DFT results

1. LiCuSc2S4 (space group I-42m): optB88-vdW theoretical lowest direct band-gap energy E<sub>dir</sub> 1.699 eV
2. AcHgO6I (space group P312), +3% biaxial strain in the (0001) plane, other dimensions held: r²SCAN theoretical lowest direct band-gap energy E<sub>dir</sub> 1.831 eV
3. Li<sub>2</sub>RbSbBr<sub>6</sub> (space group R-3, #148): r²SCAN theoretical lowest direct band-gap energy E<sub>dir</sub> 3.319 eV
4. HfMgLi<sub>2</sub>Se<sub>4</sub> (space group P2/m, #10): SCAN0 theoretical lowest direct band-gap energy E<sub>dir</sub> 2.434 eV
5. Sn5SSe3Te (space group R3m): vdW-DF-C09 theoretical lowest direct band-gap energy E<sub>dir</sub> 0.296 eV
6. Hg<sub>3</sub>PI<sub>3</sub> (space group Pm, #6): DSH theoretical lowest direct band-gap energy E<sub>dir</sub> 1.927 eV
7. TaGaO<sub>4</sub> (space group Cmmm, #65): DD-RSH-CAM theoretical lowest direct band-gap energy E<sub>dir</sub> 4.594 eV
8. InBiSe4 (space group P2/c): HSE06 (remark: doubtful) theoretical lowest direct band-gap energy E<sub>dir</sub> 0.587 eV
9. BiK<sub>2</sub>Cs (space group Fm-3m, #225), lattice parameters set to CsK<sub>2</sub>Sb values: HSE06 theoretical lowest direct band-gap energy E<sub>dir</sub> 1.129 eV
10. In4AlSb3P2 (space group Cm), +1% biaxial strain in the (001) plane: TASK theoretical lowest direct band-gap energy E<sub>dir</sub> 0.938 eV
11. Ga6As5Sb (space group P-4m2): HSE06 theoretical lowest direct band-gap energy E<sub>dir</sub> 1.016 eV
12. Cu<sub>2</sub>YLaS<sub>4</sub> (space group P-3m1, #164): HSE06 theoretical lowest direct band-gap energy E<sub>dir</sub> 3.417 eV